Simulation summary

Q: What does r2SCAN+U give for NiZrTeO6 [P-31c]?
A: The electron density of states mass is 0.61 m_e, the effective density of conduction states at 300 K is 1.2e+19 per cm³, the distance to the next conduction band of its spin is 0.20 eV, the hole mass is 3.3 m_e, the hole density of states mass is 9.6 m_e and the effective density of valence states at 300 K is 7.4e+20 per cm³.